{"compound": "rhombohedral ordered Cd₀.₅Hg₀.₅S₀.₅Se₀.₅", "space_group": "R3m", "system": "at 1 GPa", "method": "Stillinger-Weber (force field)", "frequency of the lowest Γ-point optical mode (negative values denote imaginary frequencies) [cm⁻¹]": 68.17}
{"compound": "rhombohedral RuCo₃Ni", "space_group": "R3m", "method": "PET-OMat-S (machine-learned potential)", "frequency of the lowest Γ-point optical mode (negative values denote imaginary frequencies) [cm⁻¹]": 84.05}
{"compound": "rutile titania", "system": "(001) plane strained biaxially by +0.5%", "method": "GGA-PBEsol", "remark": "doubtful", "frequency of the lowest Γ-point optical mode (negative values denote imaginary frequencies) [cm⁻¹]": 67.40}
{"compound": "rhombohedral Pt₃RhAl₄", "space_group": "R3", "method": "PET-OMat-S (machine-learned potential)", "frequency of the lowest Γ-point optical mode (negative values denote imaginary frequencies) [cm⁻¹]": 91.91}
{"compound": "monoclinic CSiO₄", "space_group": "C2", "method": "MACE-MPA-0+D3(BJ) (machine-learned potential)", "frequency of the lowest Γ-point optical mode (negative values denote imaginary frequencies) [cm⁻¹]": -90.66}
{"compound": "cubic ordered CdSe₀.₂₅S₀.₇₅", "space_group": "P4̄3m", "method": "GGA-PBEsol", "frequency of the lowest Γ-point optical mode (negative values denote imaginary frequencies) [cm⁻¹]": 48.77, "birefringence (ne − no)": 0.000}
{"compound": "tetragonal Ge₂SnTiO₆", "space_group": "P4/mmm", "method": "MACE-MPA-0 (machine-learned potential)", "frequency of the lowest Γ-point optical mode (negative values denote imaginary frequencies) [cm⁻¹]": -248.9}
{"compound": "tetragonal ordered Mg₀.₅Hg₀.₂₅Zn₀.₂₅O", "space_group": "P4mm", "method": "r²SCAN", "frequency of the lowest Γ-point optical mode (negative values denote imaginary frequencies) [cm⁻¹]": 47.74}
{"compound": "hexagonal ordered W₀.₅Mo₀.₅Se₂", "space_group": "P6̄m2", "system": "+1.5% equibiaxial strain in (0001), other strain components zero", "method": "PBE+D3(BJ)", "frequency of the lowest Γ-point optical mode (negative values denote imaginary frequencies) [cm⁻¹]": 26.15}
{"compound": "rhombohedral potassium niobium oxide", "system": "+1.6% equibiaxial strain in (0001), other strain components zero", "method": "PET-OMAD-S (machine-learned potential)", "frequency of the lowest Γ-point optical mode (negative values denote imaginary frequencies) [cm⁻¹]": 158.6}
{"compound": "monoclinic RuPtCu₂Al₈", "space_group": "C2", "method": "SevenNet-l3i5 (machine-learned potential)", "frequency of the lowest Γ-point optical mode (negative values denote imaginary frequencies) [cm⁻¹]": 62.59}
{"compound": "rhombohedral ordered InSe₀.₅S₀.₅", "space_group": "R3m", "method": "LDA", "frequency of the lowest Γ-point optical mode (negative values denote imaginary frequencies) [cm⁻¹]": 43.76}
{"compound": "trigonal ordered In₀.₁₂₅Ga₀.₈₇₅Se", "space_group": "P3m1", "method": "PET-OMAD-S+D3(BJ) (machine-learned potential)", "frequency of the lowest Γ-point optical mode (negative values denote imaginary frequencies) [cm⁻¹]": 16.08}
{"compound": "tin diiodide (SnI₂)", "system": "2D sheet", "method": "LDA", "frequency of the lowest Γ-point optical mode (negative values denote imaginary frequencies) [cm⁻¹]": 76.90}
{"compound": "AgBiCl₄", "system": "2D sheet, using the NaBiCl₄ cell parameters", "method": "GGA-PBEsol", "frequency of the lowest Γ-point optical mode (negative values denote imaginary frequencies) [cm⁻¹]": 23.89}
{"compound": "monoclinic In₂Ga₂NAs₃", "space_group": "Pm", "method": "PET-OMat-S (machine-learned potential)", "frequency of the lowest Γ-point optical mode (negative values denote imaginary frequencies) [cm⁻¹]": 38.00}